Calculated properties

[DFT-HSE06] zircon (ZrSiO4), complex formed by a F atom occupying an O lattice site and a La atom occupying a Zr lattice site, charge +1, spin 1/2, about C1 symmetry, nucleus: Si with 4 O at 1.61 to 1.66 Å, 2.87 Å from the atom with the most spin (remark: the defect's images may have set the spin's place; the isotropic part lacks core polarization): isotropic ²⁹Si hyperfine coupling a = 13.1 MHz, axial ²⁹Si hyperfine coupling b (A∥ = a + 2b) = -0.56 MHz
[r²SCAN-D4/SMD//B3LYP-D4] oxidation of the Al–P bond in the AlP cluster model AlCl2(H2O)-PH2 by H2O2 in aqueous solution, 3 further explicit waters, etchant at 1 mol/L, multistep oxidation (remark: this method missed its lab check; includes the metal's uptake of water; the metal may hold too few waters): Gibbs energy of the reactant complex relative to the separated reactants (25 °C) = -4.3 kJ/mol, Gibbs energy of the first transition state relative to the separated reactants (3 H transfers, 25 °C) = 9.4 kJ/mol, Gibbs energy of the first intermediate relative to the separated reactants (with the bond whole and no new group other than water on the metal, 25 °C) = -68.8 kJ/mol, Gibbs energy of the second transition state relative to the separated reactants (Al-O forms, 25 °C) = -40.1 kJ/mol, Gibbs energy of the second intermediate relative to the separated reactants (with the bond whole and a new group other than water on the metal, 25 °C) = -57.4 kJ/mol, Gibbs energy of the third transition state relative to the separated reactants (2 H transfers, 25 °C) = -43.9 kJ/mol
[harmonic transition-state theory on rev-vdW-DF2] reaction Co(Me-amd)2* → Co(CH3NC(CH2)NCH3)(Me-amd)* + H* on Si-terminated CoSi2(111) precovered with 5.4 CH3 per nm², 1.49 nm² cell, Me-amd: N,N'-dimethylacetamidinate (remark: this method missed its lab check on clean surfaces' barriers; the surface itself rearranges; may be too fast, as any rise to the separated fragments isn't counted): log10 of the reaction probability per collision from the gas (300 °C, if the layer doesn't block it) = -0.6
[r²SCAN+rVV10] non-crystalline Si4O5N2, reaction Si-O + HBr → Si-Br + H-O of one molecule with one Si-O bond, at one 1.64 Å bond picked for a low transition state and for a low product, with the attacked Si bonded to 3 O and 1 N, and the leaving O to 2 Si at an angle of 94° to the bond, at the transition state (remark: a learned potential made the glass): Bader charge of the attacked Si = 3.18 e, Bader charge of the leaving O = -1.56 e, Bader charge of the molecule's Br = -0.69 e, Bader charge of the transferred H = 0.66 e